Calculated properties

Crystal & Symmetry & Case & Theory & Remark & Result \\
\hline
single adatom of W on the Cu(100) substrate capped with one pseudomorphic Pd layer & - & - & r2SCAN+rVV10 & a lower site may have been missed; probably depends on the cell's size; the added element's arrangement is assumed & shortest distance to an Pd atom at the transition state of the lowest-barrier hop 2.27 Å; h$_{TS}$ of the easiest hop (zero at the clean surface's outermost atom) 1.35 Å; Bader charge at the transition state of the lowest-barrier hop 0.92 e; unsigned Hirshfeld spin moment of the adatom in the transition state for the easiest hop 1.00 Bohr magnetons \\
oxidative addition reaction RhH(PF$_3$)$_3$ + SiH$_2$Cl$_2$ → RhH(SiH$_2$Cl)Cl(PF$_3$)$_3$ in the gas phase & - & - & transition-state theory with Eckart tunneling on r2SCAN-D4//ωB97X-D3(BJ) & the same calculation in ωB97M-V missed its lab check on rates; may be far slower at low pressure & log10 of the high-pressure-limit rate constant (cm³ molecule⁻¹ s⁻¹) at 100 °C -19.0; log10 of the high-pressure-limit rate constant (cm³ molecule⁻¹ s⁻¹) at 200 °C -18.4; log10 of the high-pressure-limit rate constant (cm³ molecule⁻¹ s⁻¹) at 300 °C -18.0; log10 of the high-pressure-limit rate constant (cm³ molecule⁻¹ s⁻¹) at 400 °C -17.7 \\
ZB AsGa & - & Pd$_{\mathrm{Ga}}$ defect, ground-state structure at each charge state q & r2SCAN & the spin is unsure & (+1/0) donor level above the valence band 0.03 eV; pressure dependence of the (+1/0) level above E$_V$, d(E$_T$ − E$_V$)/dP 0 meV/GPa; pressure dependence of the (+1/0) level depth below E$_C$, d(E$_C$ − E$_T$)/dP 111 meV/GPa \\
Hf$_{0.5}$Zr$_{0.5}$O$_2$ with the monoclinic P21/c structure, Tm acceptors on 6.25% of the cation sublattice, O-site vacancies (1.56%) providing charge compensation & - & no applied stress, one SQS realization with cell contents Hf$_{15}$Zr$_{15}$Tm$_2$O$_{63}$ & r2SCAN+rVV10 & not checked against measurements & direction-averaged optical permittivity 4.65 \\
zinc-blende AlAs & F-43m & Ti on Al's site, charge +1, atom: Al with 4 As at 2.45 to 2.50 Å, 4.0 Å from the defect & r2SCAN & - & ground-state partial charge on aluminum from Bader analysis 1.99 e; Al Bader charge variation ΔQ with respect to the perfect lattice 0.00 e \\
amorphous In-Ga-Zn oxide (In:Ga:Zn = 3:1:1) & - & O atom (neighbours Ga at 1.88 Å (which has 3 O), In at 2.07 Å (5 O), In at 2.10 Å (6 O); 2.94 Å from the defect) at an O vacancy (charge 0; the missing O was bonded to 2 In, 1 Ga and 1 Zn; nearest metals Ga at 1.4 Å, In at 2.0 Å, In at 2.2 Å, Zn at 2.6 Å and Ga at 3.2 Å) & HSE06 on r2SCAN geometries & such values missed their lab check; a learned potential made the glass; it may ionize in a larger cell & ¹⁷O quadrupole coupling C_Q (eQV_zz/h) 5.19 MHz; asymmetry parameter η of the electric field gradient tensor 0.10 \\
single C atom with free-standing graphene containing one Stone-Wales defect & - & - & rev-vdW-DF2 on r2SCAN+rVV10 geometries & barely checked against measurements & BE at the most stable site (vs. gas-phase atom, positive if bound) 6.25 eV \\
zircon (O$_4$SiZr) & - & V$_{\mathrm{Si}}$ defect, charge 0, spin 1, about C1 symmetry, nucleus: Zr with 8 O at 2.03 to 2.46 Å, 3.39 Å from the atom with the most spin & PBEsol on HSE06 geometries & a lower, rearranged state exists; the state is in doubt; the isotropic part is numerically unsure by about 3 MHz; the isotropic part lacks core polarization & isotropic component of the ⁹¹Zr hyperfine tensor -3.11 MHz \\
monoclinic HfO2 & P21/c & C on O's site next to S on O's site, in its lowest form at each charge & r2SCAN & the supercell may bias an open shell's anisotropy; not checked against measurements & linear strain dependence of the formation energy under in-plane biaxial tension on (001), defect charge +1, Fermi level pinned at the valence band edge -237 meV/%; formation energy change per unit tensile strain under [100] uniaxial stress, q = +1, E$_F$ at the valence band maximum -43 meV/% \\
a single Cu adatom on Ge(100)-(2×1), with one H on each dimer atom & - & - & HSE06+D3(BJ)//r2SCAN+rVV10 & the same calculation in r2SCAN+rVV10 missed its lab check on metal adatoms; the adatom is metastable, as it's lower once it enters or rearranges the surface & adatom binding energy relative to the free atom (negative = bound) -1.584 eV \\
MoSi2 & I4/mmm & dissolved Rh, rich limits set by the pure elements or spontaneous vacancies, ignoring other compounds & RPBE on r2SCAN geometries & not checked against measurements; may not be converged with the cell's size; this route is in doubt & activation energy for interstitial diffusion at equilibrium under Mo-rich conditions, referenced to the most stable site 5.43 eV; activation energy for interstitial diffusion at equilibrium under Si-rich conditions, referenced to the most stable site 6.81 eV \\
GaInO$_4$Zn & - & O knock-on, layered, Ga/Zn-ordered structure, axes b < a < c, bonded to 3 In and 1 Zn, 182-atom cell at 0 K, kicked along [0.54 -0.85 1], 38° from pointing at a bonded neighbour, on a line that passes 0.7 Å from the O atom 4.7 Å ahead & r2SCAN molecular dynamics & this method missed its lab check in oxides; may be off, as a trajectory didn't conserve energy well; from the kinematics of one head-on collision with a free atom & threshold Xe ion energy for any lasting displacement damage 46.5 eV; electron beam energy threshold for any lasting displacement damage 118 keV \\
OH-terminated m-ZrO$_2$($\bar{1}$11) (4.5 bridging OH nm⁻²) & - & Hf atom (bonded to 4 Br, and to 2 O of the surface) of intact adsorbed HfBr4, adsorption density 0.75 nm⁻² & PBEsol ΔSCF on r2SCAN+rVV10 geometries & its lab check passed, but had no case like this; its calibration, in a metal, may not carry over; a bond of the surface opens; less sure for a transition metal in a compound & Hf 4f7/2 binding energy (referenced to the vacuum level of the adsorbate-free surface, calibrated to one measured line) 21.18 eV \\
reaction TiCpCl3* + Si* → TiCpCl2* + SiCl* on Si-terminated C54-TiSi2(111) precovered with 8.8 Si per nm² & - & 1.82 nm² surface supercell & r2SCAN+rVV10//rev-vdW-DF2 & the same calculation in rev-vdW-DF2 missed its lab check on clean surfaces' barriers; the saddle has no imaginary mode on a rigid slab; the surface itself rearranges; the search may have missed a lower arrangement of the layer & activation barrier from reactants adsorbed at infinite separation 1.26 eV \\
α-Al$_2$O$_3$ & - & Zr$_{\mathrm{Al}}$–Ge$_{\mathrm{Al}}$ complex, ground-state structure at each charge state q & HSE06 & the supercell may bias an open shell's anisotropy; not checked against measurements & thermodynamic transition level ε(-1/-2) relative to the valence band maximum at a hydrostatic volumetric strain of -1.5% 7.029 eV; thermodynamic transition level ε(-1/-2) relative to the valence band maximum at a hydrostatic volumetric strain of +1.5% 6.755 eV; Fermi level above E$_V$ at which the stable charge state changes between -1 and -2, with -2% biaxial strain in the (001) plane 7.211 eV; Fermi level above E$_V$ at which the stable charge state changes between -1 and -2, with +2% biaxial strain in the (001) plane 6.356 eV; (-1/-2) charge transition level above the VBM at -1% strain under uniaxial stress along [100] 6.944 eV; (-1/-2) charge transition level above the VBM at +1% strain under uniaxial stress along [100] 6.794 eV \\
the reaction RuH2(PF3)2* → RuH2(PF3)* + PF3* on Al/Ru-terminated RuAl(110) & - & - & harmonic transition-state theory on RPBE//rev-vdW-DF2 & a bond is so stretched that an adsorbate may be little more than its pieces; a ligand is bound by another atom than usual & log₁₀ of the forward rate constant k$_f$ (s⁻¹) at 200 °C 12.9; log₁₀ of the forward rate constant k$_f$ (s⁻¹) at 300 °C 12.9; log₁₀ of the forward rate constant k$_f$ (s⁻¹) at 400 °C 12.9 \\
O$_3$W & P2$_1$/c & Bi$_{\mathrm{W}}$ defect, growth conditions chosen to minimise the dopant's formation energy, chemical potentials of -2.05 eV (Bi) and -5.96 eV (W) referenced to the elements & r2SCAN with HSE06 band edges & not checked against measurements & E$_{form}$ at the VBM (q = +3) 1.72 eV; E$_{form}$ at the VBM (q = +2) 2.88 eV; E$_{form}$ at the VBM (q = +1) 3.68 eV; E$_{form}$ at the VBM (q = -1) 5.61 eV; E$_{form}$ at the VBM (q = -2) 8.04 eV; E$_{form}$ at the VBM (q = -3) 10.17 eV \\
α-cristobalite SiO$_2$(101) surface with 4.9 single silanol groups per nm² & - & band of the bend of OH bonded to Si (mixed with the Si-O stretch of OH bonded to Si; motion of the slab's own bonds; 2 modes per cell) at the reacting site before the step O-H* + Mo(NMe2)4 → O-Mo(NMe2)3* + HNMe2, 1.6 nm² supercell & r2SCAN+rVV10 & - & participation of the named motion in the band 60 % \\
N-doped tetragonal (P42/nmc) Hf$_{0.5}$Zr$_{0.5}$O$_2$ with N on 3.12% of anion sites and charge-compensating O vacancies on 1.56% of O sites & - & polar-phase (111) in-plane lattice, ε$_∥$ = 0%, this phase in its lowest-energy epitaxial orientation, single quasirandom Hf$_{16}$Zr$_{16}$O$_{61}$N$_2$ supercell & LDA & not checked against measurements & short lattice constant of the pseudocubic cell 5.025 Å; intermediate pseudo-cubic cell parameter 5.036 Å; largest of the three pseudocubic cell lengths 5.099 Å \\
a single Ru adatom at a B step (with a triangular microfacet) of Re(0001) & - & - & transition-state theory on r2SCAN+rVV10 & this method missed its lab check on barriers & Γ$_{edge}$ per path for hops along the step foot at 25 °C 17000 s⁻¹; Γ$_{edge}$ per path for hops along the step foot at 100 °C 680000 s⁻¹; Γ$_{edge}$ per path for hops along the step foot at 250 °C 4.5e+07 s⁻¹; Γ$_{edge}$ per path for hops along the step foot at 400 °C 4.7e+08 s⁻¹ \\
Ir(111) surface with a (2×2) overlayer of O in fcc hollows at 0.25 ML coverage & - & band of the umbrella of CH3 bonded to C (mixed with the C-C stretch of CH bonded to two C and Ru; bend of CH bonded to two C and Ru; one mode per cell) at the reacting site after the step Ru(EtCp)2 → C14H17Ru* + H* (Ru(EtCp)2 dissociates at a C-H bond of an ethyl's CH3), 1.0 nm² supercell & rev-vdW-DF2 & such values missed their lab check in r2SCAN+rVV10; the product may have lower forms & harmonic frequency 1357 1/cm \\
wurtzite AlN & P6$_3$mc & N$_{\mathrm{i}}$–Y$_{\mathrm{Al}}$ complex, charge 0, Cs symmetry, local vibrational mode: the only one, mainly a stretch of N-N & RPBE at r2SCAN's lattice & - & harmonic vibrational frequency 1305 1/cm \\
non-crystalline In-Ga oxide of metal composition In:Ga = 1:1 & - & O atom (bonded to 1 In and 2 Ga at 1.82 to 2.11 Å) (the lower in coupling of 2 such), melt-quench model no. 7, without defects & HSE06 on r2SCAN geometries & such values missed their lab check; a learned potential made the glass & ¹⁷O quadrupole coupling C_Q (eQV_zz/h) 5.27 MHz \\
beta-Ga$_2$O$_3$ & C2/m & Se$_{\mathrm{O}}$ defect, charge +1, spin 1/2, on the O site with 3 Ga at a mean 1.91 Å, about C1 symmetry, nucleus: Ga with 5 O at 1.91 to 2.07 Å and 1 Se at 2.51 Å, 2.51 Å from the atom with the most spin & DD-PBE0 on HSE06 geometries & this charge is never the stable one & C$_Q$(⁶⁹Ga) -6.87 MHz; Voronoi spin population of the atom 0.042 electrons \\
non-crystalline In-Ga oxide of metal composition In:Ga = 2:1 & - & 24 Ga atoms, melt-quench model no. 8, without defects & r2SCAN & such values missed their lab check; a learned potential made the glass & all-site mean magnitude of C_Q (eQV_zz/h) for ⁷¹Ga 15.0 MHz; magnitude of the ⁷¹Ga quadrupole coupling constant C_Q averaged over the 10 atoms with 4 O nearest neighbors 14.7 MHz; magnitude of the ⁷¹Ga quadrupole coupling constant C_Q averaged over the 12 atoms with 5 O nearest neighbors 13.8 MHz \\
non-crystalline In-Ga oxide of metal composition In:Ga = 1:2 & - & Ga atom (bonded to 4 O; 2.33 Å from the defect) at interstitial H (charge +1; as a hydroxyl; nearest metals Ga at 2.3 Å, Ga at 2.7 Å, In at 2.7 Å, Ga at 2.8 Å and Ga at 2.9 Å) & r2SCAN & not checked against measurements; a learned potential made the glass; includes a lasting rearrangement of the glass; without the cell's charged background, about 0.2 eV higher per unit of positive charge; with the core hole its sign may differ & initial-state gallium 1s core-electron binding energy minus its mean value in the film without defects 0.13 eV; Ga 1s binding energy shift without final-state effects, relative to the same atom in the absence of the defect 0.22 eV \\
Cu at the coincidence boundary between Rh (111) and TiN (001) & - & 1.00 nm² of interface per solute atom, surface cell ratio 16:11, relative rotation 4.3°, residual TiN strain 2.4% / -0.8% & r2SCAN & this method missed its lab check; an idealized interface, with no sites tried inside the TiN; the host has moments that may be an artifact; may not be fully relaxed & effect of solute on work of separation, per solute atom, Rice-Wang (positive = cohesion-enhancing, negative = embrittling), TiN-side fracture surface carrying the solute 2.16 eV; areal change in work of separation caused by the solute (negative if embrittling), solute on the TiN fracture surface 0.35 J/m^2 \\
HfS$_2$(P-3m1):As_S 5.56%, 1.7×10²¹ cm⁻³ & - & bulk layered structure, periodically repeated neutral impurities, r2SCAN+rVV10 lattice of the pure host, spin-orbit coupling not included & HSE06 on r2SCAN+rVV10 geometries & not checked against measurements; the valence band edge is ill-defined & calculated second-lowest minority-spin impurity band in the forbidden gap, mean energy relative to the valence band edge 0.88 eV; calculated band bottom of the second-lowest minority spin impurity band in the band gap above the valence band maximum 0.72 eV; calculated upper band edge of the second-lowest minority-spin defect band in the gap, relative to the valence band top 1.31 eV; occupation of the second minority-spin in-gap impurity band counted up from the lowest 0.0 %; As share of the second-lowest minority-spin impurity band in the gap 34 %; share of the second-lowest minority-spin intragap impurity band carried by the host atoms adjacent to the As dopant 28 % \\
diffusion of the pair of substitutional S and a vacancy on Cu sites along the coincidence interface of Al-terminated θ-CuAl2(001) with TiN(001) & - & matched at 1:4 surface cells, rotated by 0°, TiN strained by 0.3% and 0.3% & PBEsol & the same calculation in r2SCAN missed its lab check; an idealized interface; the defect's lowest form includes an antisite, and might come apart & segregation energy referenced to the identical defect in bulk CuAl$_2$ (negative values favor segregation) -0.11 eV \\
Ru substituting for Al at the coincidence interface of Al$_3$Sc(111) with two sheets of graphene & - & 1 solute per 0.87 nm², 3:16 surface-cell coincidence, twist 30°, graphene strain 1.8% and 1.8% & RPBE+D4 & not checked against measurements; an idealized interface, with no sites tried inside the graphene; a lower, rearranged form isn't counted & E$_{seg}$,min (from a substitutional site in bulk Al$_3$Sc, negative if bound) 0.43 eV \\
interstitial H in amorphous In-Ga-Mg oxide (In:Ga:Mg = 1:1:1) & - & - & HSE06 & a learned potential made the glass; not checked against measurements; only 9 of 18 sites gave a value; a larger cell would probably lower r2SCAN's barrier at some sites & standard deviation among sites of the lowest single-hop barrier for hydrogen hopping from a metal to a hydroxyl, charge state -1 0.57 eV \\
β-Si3N4(10-10) with 4.5 NH2 and 4.5 NH per nm² & - & band of the rock of NH2 bonded to Si (the lower in wavenumber of 2 such; 2 modes per cell) at the reacting site after the step N-H* + HfCl4 → N-HfCl3* + HCl, 1.3 nm² cell & PBEsol & not checked against measurements; the product may have lower forms; less sure, as it couples to atoms that were held; rough, from few k-points & integrated IR absorption intensity per cell, summed over both in-plane polarisations 88 km/mol \\